With r²SCAN on HSE06 geometries, we obtain for interstitial Ti in diamond cubic Si (Fd-3m) (charge +2, spin 1, about C3v symmetry, nucleus: Si with 4 Si at 2.36 to 2.47 Å and 1 Ti at 2.74 Å, 2.74 Å from the atom with the most spin, mean of 3 alike) (remark: the isotropic part lacks core polarization) an isotropic ²⁹Si hyperfine parameter A$_{iso}$ of 3.47 MHz and an axial spin-dipolar term b of the ²⁹Si A-tensor (A∥ = a$_{iso}$ + 2b) of -1.97 MHz.